First-principles data

r2SCAN predicts that F4MgSr [#36] has a highest piezoelectric harvester figure of merit of 22.0 GPa.